Relaxed structures from a DFT study of Zn at the Σ9 (111)/(-1-15)[1-10] asymmetric tilt grain boundary in fcc Cu

They can include metastable forms and reference structures, such as a clean host or a free molecule. Learned potentials proposed many of the starting structures, and made any amorphous part.

A slab (Cu216Zn), relaxed in r2SCAN with the first 36 atoms held:
217
Lattice="7.5851 0 0 0 13.1378 0 0 0 36.36" pbc="T T F"
Cu 0.634 2.524 16.839
Cu 3.162 2.524 16.839
Cu 5.69 2.524 16.839
Cu 1.898 9.424 17.022
Cu 4.426 9.424 17.022
Cu 6.955 9.424 17.022
Cu 0.634 4.901 17.358
Cu 3.162 4.901 17.358
Cu 5.69 4.901 17.358
Cu 0.634 11.555 17.568
Cu 3.162 11.555 17.568
Cu 5.69 11.555 17.568
Cu 1.898 0.599 17.704
Cu 4.426 0.599 17.704
Cu 6.955 0.599 17.704
Cu 0.634 7.413 17.713
Cu 3.162 7.413 17.713
Cu 5.69 7.413 17.713
Cu 1.898 3.541 19.184
Cu 4.426 3.541 19.184
Cu 6.955 3.541 19.184
Cu 0.634 10.026 19.457
Cu 3.162 10.026 19.457
Cu 5.69 10.026 19.457
Cu 0.634 1.389 19.61
Cu 3.162 1.389 19.61
Cu 5.69 1.389 19.61
Cu 0.634 5.734 19.612
Cu 3.162 5.734 19.612
Cu 5.69 5.734 19.612
Cu 1.898 12.249 19.642
Cu 4.426 12.249 19.642
Cu 6.955 12.249 19.642
Cu 1.898 7.91 19.709
Cu 4.426 7.91 19.709
Cu 6.955 7.91 19.709
Zn 0.653 3.108 5.785
Cu 0.651 5.638 6.497
Cu 3.179 5.719 6.516
Cu 5.707 5.72 6.518
Cu 1.916 11.901 6.496
Cu 4.445 11.9 6.502
Cu 6.974 11.901 6.496
Cu 1.903 7.911 6.798
Cu 4.439 7.921 6.796
Cu 6.977 7.912 6.798
Cu 1.917 1.274 6.994
Cu 4.446 1.26 7.045
Cu 6.976 1.273 6.994
Cu 4.443 3.762 7.622
Cu 0.653 10.045 7.561
Cu 3.181 10.045 7.561
Cu 5.71 10.044 7.561
Cu 1.975 3.791 7.672
Cu 6.911 3.792 7.671
Cu 0.652 12.718 8.389
Cu 3.174 12.72 8.387
Cu 5.714 12.719 8.388
Cu 1.909 6.171 8.54
Cu 4.444 6.158 8.535
Cu 6.979 6.171 8.54
Cu 3.178 2.038 9.028
Cu 5.709 2.038 9.029
Cu 0.65 2.035 9.052
Cu 1.917 8.557 9.145
Cu 4.446 8.554 9.145
Cu 6.975 8.556 9.145
Cu 1.913 10.966 9.676
Cu 4.44 10.968 9.675
Cu 6.969 10.965 9.676
Cu 0.649 4.419 9.781
Cu 3.18 4.423 9.792
Cu 5.701 4.423 9.791
Cu 1.914 0.298 10.431
Cu 4.44 0.299 10.432
Cu 6.967 0.298 10.432
Cu 0.65 6.892 10.576
Cu 3.179 6.887 10.57
Cu 5.705 6.888 10.57
Cu 1.913 2.716 11.132
Cu 4.438 2.712 11.129
Cu 6.962 2.716 11.132
Cu 0.647 9.3 11.177
Cu 3.175 9.297 11.175
Cu 5.704 9.298 11.175
Cu 0.641 11.702 11.749
Cu 1.906 5.153 11.837
Cu 4.436 5.152 11.839
Cu 6.965 5.153 11.838
Cu 3.17 11.699 11.752
Cu 5.698 11.7 11.751
Cu 0.641 1.03 12.506
Cu 3.17 1.029 12.512
Cu 5.698 1.029 12.511
Cu 1.909 7.625 12.655
Cu 4.437 7.623 12.653
Cu 6.964 7.624 12.655
Cu 0.641 3.455 13.188
Cu 3.171 3.456 13.196
Cu 5.695 3.457 13.196
Cu 1.903 10.011 13.231
Cu 4.432 10.009 13.232
Cu 6.961 10.01 13.231
Cu 1.901 12.432 13.773
Cu 4.43 12.43 13.773
Cu 6.959 12.431 13.773
Cu 0.64 5.861 13.876
Cu 3.167 5.86 13.874
Cu 5.697 5.861 13.874
Cu 1.902 1.811 14.594
Cu 4.432 1.811 14.595
Cu 6.961 1.811 14.593
Cu 0.64 8.386 14.81
Cu 3.169 8.384 14.809
Cu 5.696 8.385 14.808
Cu 1.901 4.143 15.295
Cu 4.43 4.143 15.302
Cu 6.958 4.143 15.296
Cu 0.632 10.786 15.258
Cu 3.16 10.784 15.257
Cu 5.689 10.785 15.257
Cu 0.637 0.059 15.726
Cu 3.165 0.058 15.726
Cu 5.694 0.058 15.726
Cu 1.901 6.535 15.864
Cu 4.429 6.535 15.862
Cu 6.957 6.535 15.864
Cu 0.64 2.892 21.51
Cu 3.168 2.892 21.51
Cu 5.697 2.893 21.51
Cu 1.904 0.659 21.645
Cu 4.432 0.659 21.644
Cu 6.96 0.659 21.645
Cu 1.903 5.022 21.62
Cu 4.432 5.022 21.619
Cu 6.96 5.022 21.62
Cu 1.904 9.426 21.642
Cu 4.432 9.426 21.643
Cu 6.961 9.427 21.642
Cu 0.639 7.207 21.716
Cu 3.167 7.207 21.715
Cu 5.696 7.207 21.715
Cu 0.639 11.58 21.663
Cu 3.168 11.579 21.663
Cu 5.696 11.579 21.662
Cu 1.913 2.146 23.636
Cu 4.441 2.146 23.636
Cu 6.969 2.146 23.636
Cu 0.647 4.311 23.67
Cu 3.176 4.311 23.67
Cu 5.704 4.311 23.67
Cu 1.911 6.49 23.738
Cu 4.439 6.49 23.737
Cu 6.967 6.49 23.738
Cu 0.648 8.695 23.722
Cu 3.176 8.695 23.721
Cu 5.705 8.695 23.721
Cu 1.911 10.88 23.721
Cu 4.44 10.88 23.722
Cu 6.968 10.88 23.721
Cu 0.648 13.075 23.697
Cu 3.176 13.075 23.697
Cu 5.704 13.075 23.697
Cu 0.648 1.408 25.726
Cu 3.176 1.409 25.726
Cu 5.705 1.409 25.726
Cu 1.912 3.59 25.737
Cu 4.44 3.59 25.737
Cu 6.968 3.59 25.737
Cu 0.648 5.769 25.78
Cu 3.176 5.769 25.781
Cu 5.704 5.769 25.781
Cu 1.912 7.963 25.785
Cu 4.441 7.963 25.785
Cu 6.969 7.963 25.785
Cu 0.648 10.156 25.782
Cu 3.176 10.156 25.782
Cu 5.705 10.156 25.782
Cu 1.912 12.35 25.767
Cu 4.44 12.351 25.767
Cu 6.968 12.35 25.767
Cu 1.922 0.684 27.799
Cu 4.45 0.684 27.8
Cu 6.978 0.684 27.799
Cu 0.656 2.868 27.797
Cu 3.185 2.868 27.798
Cu 5.713 2.868 27.797
Cu 1.921 5.05 27.827
Cu 4.449 5.05 27.828
Cu 6.978 5.05 27.827
Cu 0.657 7.241 27.84
Cu 3.186 7.241 27.84
Cu 5.714 7.241 27.84
Cu 1.921 9.432 27.839
Cu 4.449 9.432 27.839
Cu 6.977 9.432 27.839
Cu 0.657 11.626 27.826
Cu 3.186 11.625 27.826
Cu 5.714 11.626 27.826
Cu 1.925 2.141 29.844
Cu 4.454 2.141 29.845
Cu 6.982 2.141 29.844
Cu 0.662 13.094 29.85
Cu 3.19 13.094 29.85
Cu 0.661 4.323 29.862
Cu 3.189 4.323 29.863
Cu 5.717 4.323 29.862
Cu 1.926 6.513 29.879
Cu 4.454 6.513 29.879
Cu 6.983 6.513 29.879
Cu 0.661 8.706 29.881
Cu 3.189 8.706 29.881
Cu 5.718 8.706 29.881
Cu 1.925 10.9 29.87
Cu 4.454 10.9 29.871
Cu 6.982 10.901 29.871
Cu 5.718 13.094 29.85
